Compound & Symmetry & System & Method & Result & experiment \\
\hline
Cu$_2$Pd$_3$O$_8$ & C2/m & - & r2SCAN+U & largest local spin moment inside an integration sphere 0.69 μB & - \\
ScFe$_2$CP & Cmcm & - & DFT-r2SCAN & elastic constant C$_{11}$ 265 GPa; elastic constant C$_{12}$ 112 GPa; elastic constant C$_{13}$ 79.8 GPa; elastic constant C$_{22}$ 254 GPa; elastic constant C$_{23}$ 61.1 GPa; elastic constant C$_{33}$ 294 GPa & - \\
fcc Ti & - & - & DFT-r2SCAN & volume scaling exponent of the magnetic moment 26.4; bulk modulus (K) 79.9 GPa & Ti (α (hcp), P63/mmc): bulk modulus 105.1 GPa \\
K2CrNp2S6 & C2/m & - & r2SCAN+rVV10 & average Bader charge of K 0.82 e; average Bader charge of Cr 1.42 e; average Bader charge of Np 1.95 e; average Bader charge of S -1.16 e & - \\
EuRu$_2$As$_2$ & I4/mmm & Mössbauer hyperfine parameters of 151Eu & DFT-r2SCAN & δ(Eu) relative to EuF$_3$ -10.2 mm/s; nuclear quadrupole coupling constant of europium -12.03 mm/s; V$_{zz}$(Eu) -9.57 ×10²¹ V/m²; quadrupole asymmetry parameter for europium 0.00 & - \\
NaLiVBr$_6$ & C2 & - & r2SCAN+U+rVV10 & enthalpy of formation -1.19 eV per atom & - \\
Na$_3$Ag$_3$As$_2$ & R$\bar{3}$m & - & DFT-r2SCAN & energy above hull (E$_{hull}$) 16 meV per atom; E$_{coh}$ per atom 2.55 eV per atom; crystal density 4.85 g/cc & - \\
RbCdRhF$_6$ & Imma & - & DFT-r2SCAN & energy above hull (E$_{hull}$) 32 meV per atom; E$_{coh}$ per atom 3.71 eV per atom; crystal density 4.48 g/cc & - \\
Pd2Au2Zn5 & P-1 & - & DFT-r2SCAN & elastic constant C$_{44}$ 42.4 GPa; elastic constant C$_{55}$ 37.6 GPa; elastic constant C$_{66}$ 24.0 GPa; elastic constant C$_{14}$ -3.5 GPa; elastic constant C$_{15}$ -8.1 GPa; elastic constant C$_{16}$ 18.9 GPa & - \\
YIrF$_6$ & R$\bar{3}$ & - & DFT-r2SCAN & average atomic basin volume of yttrium from Bader analysis 12.6 Å3; average atomic basin volume of iridium from Bader analysis 14.0 Å3; average atomic basin volume of fluorine from Bader analysis 15.4 Å3 & - \\
Ta$_2$Cr$_3$Fe & R$\bar{3}$m & - & DFT-r2SCAN & shear modulus G 88.8 GPa; Young's modulus (Y) 236 GPa; Poisson's ratio σ 0.33; crystal density 11.7 g/cc; bulk modulus (K) 232 GPa; universal anisotropy factor A$_U$ 0.16 & - \\
RbAuUSeS$_2$ & Cmcm & - & r2SCAN+rVV10 & average atomic basin volume of rubidium from Bader analysis 27.5 Å3; average atomic basin volume of gold from Bader analysis 23.0 Å3; average atomic basin volume of uranium from Bader analysis 19.6 Å3; average atomic basin volume of selenium from Bader analysis 29.6 Å3; average atomic basin volume of sulfur from Bader analysis 30.7 Å3 & - \\
ThPaSbN$_2$ & I4mm & - & DFT-r2SCAN & n(Th 6d) per atom summed over filled states 1.9; centroid of the occupied Th 6d PDOS (E$_{VBM}$ = 0) -3.75 eV; n(Th 5f) per atom summed over filled states 0.6; centroid of the occupied Th 5f PDOS (E$_{VBM}$ = 0) -2.67 eV; n(Pa 6d) per atom summed over filled states 2.1; centroid of the occupied Pa 6d PDOS (E$_{VBM}$ = 0) -4.02 eV & - \\
Ag$_3$VSe$_2$S$_2$ & Cmm2 & - & r2SCAN+rVV10 & band gap pressure coefficient 25.9 meV/GPa; calculated change in band gap per unit volumetric strain -0.66 eV; calculated direct-gap volume deformation potential a$_V$ -1.42 eV; bulk modulus (K) 25.3 GPa & - \\
CaHfCu$_4$Al$_2$ & P$\bar{6}$m2 & - & DFT-r2SCAN & average Bader charge of Ca 1.36 e; average Bader charge of Hf 1.54 e; average Bader charge of Cu -1.28 e; average Bader charge of Al 1.11 e & - \\
AgBi$_2$InS$_5$ & Cmc2$_1$ & - & DFT-HSE06 & calculated minimum vertical gap between the valence and conduction bands 1.90 eV; calculated band gap with SOC 1.51 eV; calculated direct band gap with SOC 1.56 eV & - \\